DFT results

HSE06 gives Ru on In's site in InAlP2 in P-4m2 a distance from the Ru atom to its nearest neighbour, P (charge -2) of 2.36 Å and a displacement of the Ru atom from the lattice site (charge -2) of 0.01 Å.